Compound	Space group	System	Method	Remark	Result
Sc$_{3}$PdGa$_{5}$	P31m	V$_{Sc}^{0}$ defect, 27-atom cell, from the pure elements	HSE06	doubtful: it includes the strain energy of another functional's geometry	defect formation energy 3.44 eV
TiNiAl2	P3m1	(11-20) surface, 8.4 Å film	PBEsol	-	electronic density of states near the Fermi level (within about 0.2 eV) 0.777 states/eV per atom
KYRuH6	F-43m	-	mBEEF	-	calculated largest gap near E$_{F}$ 2.913 eV; calculated energy separation between the highest filled and lowest empty states 2.913 eV
β-chromium heminitride	-	Fe$_{Cr}$ defect, 16.7% Fe	LDA	-	electronic density of states near the Fermi level (within about 0.4 eV) 1.153 states/eV per atom; spin polarisation of the electronic states near the Fermi level -4.24 %; net spin magnetic moment per cell 1.101 μB; highest spin magnetic moment among all atomic sites 1.001 μB